Simulation summary

compound  space group  theory  bulk modulus B0 [GPa]
Li2GeTe3  #44  PET-OMat-S (machine-learned potential)  22